First-principles data

Cs2MoF5 (P4/mmm) was studied in DFT (LDA) (remark: not the ground state; doubtful), where its orientationally averaged effective hole mass (harmonic average) equals 2.634 m₀. Within DFT (PBEsol), MgGeTe2 (R-3m, rhombohedral) (remark: doubtful: the gap is so narrow that the bands may be inverted) is found to have an orientationally averaged effective hole mass (harmonic average) of 0.590 m₀. AlGaNAs (Cc, monoclinic) was studied in DFT (PBEsol), where its orientationally averaged effective hole mass (harmonic average) equals 1.230 m₀, its VRH shear modulus G equals 62.38 GPa, its Young's modulus (Voigt–Reuss–Hill average) equals 158.6 GPa, its isotropic Poisson ratio (VRH) equals 0.271 and its empirically predicted hardness HV equals 9.420 GPa. Within DFT (r2SCAN), SnCaTe2 (P4/mmm, tetragonal) is found to have an orientationally averaged effective hole mass (harmonic average) of 0.048 m₀. Within DFT (PBEsol), BeHgCd2S4 (R3m, rhombohedral) is found to have an orientationally averaged effective hole mass (harmonic average) of 0.323 m₀. Within DFT (PBEsol), InCsS2 (R-3m, rhombohedral) (remark: doubtful) is found to have an orientationally averaged effective hole mass (harmonic average) of 0.683 m₀. half-Heusler TiIrAs (F-43m) was studied in vdW-DF-C09, where its orientationally averaged effective hole mass (harmonic average) equals 0.426 m₀. AuAg2Cs3Cl6 (C2/m, monoclinic) was studied in DFT (r2SCAN) (remark: doubtful), where its orientationally averaged effective hole mass (harmonic average) equals 3.593 m₀. Within DFT (r2SCAN), ZrNa2Cs2S3Se (P1, triclinic) (remark: doubtful) is found to have an orientationally averaged effective hole mass (harmonic average) of 4.381 m₀. Within DFT (r2SCAN), GaAgSTe (Cc, monoclinic) is found to have an orientationally averaged effective hole mass (harmonic average) of 0.269 m₀ and a maximum phonon frequency at Γ (simulation cell) of 326.2 cm⁻¹. K2HSeI (P2_1/m, monoclinic) was studied in DFT (PBEsol), where its orientationally averaged effective hole mass (harmonic average) equals 1.321 m₀, its VRH shear modulus G equals 5.61 GPa, its Young's modulus (Voigt–Reuss–Hill average) equals 14.65 GPa, its maximum phonon frequency at Γ (simulation cell) equals 2267 cm⁻¹, its isotropic Poisson ratio (VRH) equals 0.305 and its polycrystalline longitudinal sound velocity equals 2.600 km/s. Within hybrid DFT (HSE06), ordered MgS0.8Se0.2 (C2/m, monoclinic) (remark: doubtful) is found to have an orientationally averaged effective hole mass (harmonic average) of 0.668 m₀. Within DFT (LDA), lanthanum orthoantimonate (C2/c, monoclinic) (remark: doubtful) is found to have an orientationally averaged effective hole mass (harmonic average) of 2.285 m₀. SnCd2Zn3Te6 (P3m1) was studied in DFT (r2SCAN), where its orientationally averaged effective hole mass (harmonic average) equals 0.570 m₀. CaB2SiS6 (P1, triclinic) was studied in DFT (PBEsol) (remark: doubtful), where its orientationally averaged effective hole mass (harmonic average) equals 1.185 m₀. Within DFT (PBEsol), Ba8P4SO (C2/m, monoclinic) (remark: doubtful) is found to have an orientationally averaged effective hole mass (harmonic average) of 0.672 m₀. potassium metaborate (I-42d, tetragonal) was studied in DFT (r2SCAN), where its orientationally averaged effective hole mass (harmonic average) equals 1.491 m₀. ordered Hg0.5Zn0.5S (Cm, monoclinic) was studied in DFT (PBEsol), where its orientationally averaged effective hole mass (harmonic average) equals 0.179 m₀, its VRH shear modulus G equals 23.62 GPa, its Young's modulus (Voigt–Reuss–Hill average) equals 63.56 GPa, its isotropic Poisson ratio (VRH) equals 0.346 and its polycrystalline longitudinal sound velocity equals 4.010 km/s. Li3SbSe2Te2 (Cmm2, orthorhombic) was studied in DFT (r2SCAN) (remark: doubtful), where its orientationally averaged effective hole mass (harmonic average) equals 1.065 m₀. Within DFT (LDA), YSi2TaO8 (I-4m2, tetragonal) is found to have an orientationally averaged effective hole mass (harmonic average) of 2.393 m₀. In4Ca2S5O3 (Cm, monoclinic) was studied in SOGGA, where its orientationally averaged effective hole mass (harmonic average) equals 0.699 m₀. Y4Te3Se2S2 (C2, monoclinic) was studied in r²SCAN+D3(BJ)-ATM (remark: doubtful), where its orientationally averaged effective hole mass (harmonic average) equals 0.710 m₀. Within DFT (PBEsol), BiLa3Se3 (C2/m, monoclinic) is found to have an orientationally averaged effective hole mass (harmonic average) of 0.369 m₀. Ga5InP4As2 (P3m1, trigonal) was studied in DFT (r2SCAN), where its orientationally averaged effective hole mass (harmonic average) equals 0.263 m₀.